## FeGaAl (I4mm, No. 107)
MGGAC results
remark: doubtful
electron band mass: 1.91 m0

## Ca₃MgO₄ (Pmmm, No. 47), Zn-for-Mg substitution, 1-in-4 replacement
PBEsol results
energy of substitution: 2.57 eV

## RhCu₇ (Fm3̄m, No. 225), neutral Rh-on-Cu antisite (next to 10 Cu and 2 Rh), 32 atoms per supercell
r²SCAN results
mean radial shift ⟨Δr⟩ of the defect's first neighbours (negative if inward): 0.025 angstrom
maximum host-atom displacement Δr_max: 0.044 angstrom

## Zr₅Mo (P4/mmm, No. 123), Mn-for-Zr substitution (next to 4 Mo and 9 Zr), 1-in-20 replacement
r²SCAN results
lattice parameter a: 3.364 angstrom
unit-cell edge length c: 11.36 angstrom
average distance from the dopant site to its 13 nearest neighbors: 3.057 angstrom
relative change in mean atomic volume: -1.796 %

## AgZnCdTlS4 (I-4)
HSE06 results
calculated band-gap energy: 1.42 eV

## V₁₁Cr (Cmmm, No. 65), (010) surface plane, d_slab = 6.3 Å
LDA results
calculated band-gap energy: 0.00 eV

## 1T-VS₂, Sb-for-vanadium substitution, 1-in-9 replacement
r²SCAN results
N(E) within ~0.4 eV of EF: 0.378 states/eV per atom
electron spin polarization in an energy window around EF: 74.98 %
net magnetic moment of the simulation cell (spin only): 8.887 Bohr magnetons
max. atomic spin moment ms: 1.328 Bohr magnetons

## LaIrGeN, (100) film, about 10 Å thick (on the ordered crystal's own axes)
HSE06 results
N(E) within ~0.2 eV of EF: 0.265 states/eV per atom

## NaAgF₂ (P6₃/mmc, No. 194), neutral Na-on-Ag antisite, vs. pure elements, 32 atoms/cell
WC results
remark: doubtful: it includes the strain energy of another functional's geometry
E_f: -3.49 eV

## YAu₂ (I4/mmm, No. 139), (001) surface plane, d_slab = 13.4 Å
HSE06 results
calculated band-gap energy: 0.00 eV

## Y₆ZnSe₅ (C2/m, No. 12)
r2SCAN+SOC results
N(E) within ~0.4 eV of EF: 0.345 states/eV per atom

## 1T-PtSe₂
r2SCAN+D3(BJ) results
N(E) within ~0.4 eV of EF: 0.216 states/eV per atom